{"compound": "C₁₁H₉ClO₄", "space_group": "P2₁, no. 4", "method": "r²SCAN+rVV10", "energy above the convex hull [meV/atom]": 302, "cohesion energy [eV/atom]": 5.02, "crystal density [g/cm^3]": 1.69}
{"compound": "N₇Si₄SrYb", "space_group": "P6₃mc, no. 186", "method": "r2SCAN meta-GGA", "modulus of the Yb atomic spin moment with SO coupling [μ_B]": 0.84, "spin contribution to the total magnetic moment with SOC [μB per formula unit]": 0.91}
{"compound": "CaIn₄Ni₂Sr", "space_group": "Amm2, no. 38", "method": "r2SCAN meta-GGA", "imaginary dielectric function ε2 (interband only) at 0.5 eV": 47, "imaginary dielectric function ε2 (interband only) at 0.75 eV": 38, "imaginary dielectric function ε2 (interband only) at 1 eV": 31, "imaginary dielectric function ε2 (interband only) at 1.25 eV": 20, "imaginary dielectric function ε2 (interband only) at 1.5 eV": 17, "imaginary dielectric function ε2 (interband only) at 2 eV": 17}
{"compound": "Y2Zn3Ga", "space_group": "Pmm2", "method": "r2SCAN meta-GGA", "average Bader volume per Y atom [Å3]": 16.4, "average Bader volume per Zn atom [Å3]": 21.2, "average Bader volume per Ga atom [Å3]": 23.7}
{"compound": "H₄SY₂", "space_group": "R3̄m, no. 166", "method": "r2SCAN meta-GGA", "nearest-neighbour Y–H distance [angstrom]": 2.16, "nearest-neighbour Y–S distance [angstrom]": 2.85}
{"compound": "NaNp₃O₁₂Rb₄", "space_group": "I4/mmm, no. 139", "method": "r²SCAN+U", "nearest-neighbour Np–O distance [angstrom]": 1.86, "nearest-neighbour Na–O distance [angstrom]": 2.46, "nearest-neighbour Rb–O distance [angstrom]": 3.06}
{"compound": "B19′ CuZr martensite", "method": "r2SCAN meta-GGA", "ρλ along the worst axis [×10⁻¹⁶ Ω m²]": 19.9}
{"compound": "Cl₅Fr₂Ga", "space_group": "I4mm, no. 107", "method": "HSE06 hybrid DFT", "theoretical minimum direct band gap [eV]": 4.90, "theoretical band-gap energy (incl. SOC) [eV]": 4.89, "theoretical direct band gap with SOC [eV]": 4.89}